First-principles data

When Li₃NaH₄Se₄ (P2, No. 3) is calculated with PET-OMAD-S (machine-learned potential) (remark: doubtful: the cell and its end members may not have kept one structure), the energy of mixing from LiHSe and NaHSe in the Ama2 structure is 9.017 meV/atom.